First-principles data

Compound; Symmetry; System; Method; Remark; Result
bare TiN(100) surface; -; "reaction EtSH → SEt* + H* (by S-H scission, with the H going to the surface's N; EtSH = ethanethiol), slab cell with a surface area of 1.16 nm²"; optB88-vdW//r²SCAN+rVV10; r2SCAN+rVV10 missed its lab check on barriers; "activation barrier (from the adsorbed state) 0.35 eV; transition-state energy (relative to the separated reactants) -0.49 eV"
Si; No. 227; substitutional Rh on the Si site at the 90° Shockley partial dislocation, Burgers vector 1/6⟨112⟩, line along ⟨110⟩, glide plane (111), core structure: glide set, with the double-period reconstruction, one defect per 15.4 Å of line; DFT-r2SCAN; -; "distance from Rh to its nearest atom (at the core, charge -1) 2.27 Å; Löwdin charge of Rh (at the core, charge -1) 0.18 e; distance of its best site from the core's centre (charge -1) 0.9 Å; excess Voronoi volume of its best site in the clean core (charge -1) 0.8 %"
a free-standing (010) film of 4 cation layers cut from polar orthorhombic (Pca21) ZrO2; -; polar axis c, in-plane lattice relaxed, with areas as cut, bare; one-shot HSE06 on r²SCAN+rVV10 orbitals and geometries; "not checked against measurements; the k-mesh can miss a band edge"; "ionisation energy (mean of both faces) 8.22 eV; electron affinity (mean of both faces) 3.02 eV; calculated band gap (counting any surface states) 5.20 eV"
F on O's site in amorphous In-Ga-Zn oxide (In:Ga:Zn = 1:2:1); -; at an O site originally bonded to Zn at 1.87 Å, Zn at 1.91 Å, In at 1.99 Å; HSE06 (relaxed in HSE06); "a learned potential made the glass; not checked against measurements; one site in one model"; "reaction energy of filling the O vacancy (negative if favourable) (from ½F2, charge 0 when empty and +1 when filled, Fermi level at the conduction band minimum) -3.59 eV; reaction energy of filling the O vacancy (negative if favourable) (from ½F2, charge +2 when empty and +1 when filled, Fermi level at the conduction band minimum) -4.77 eV"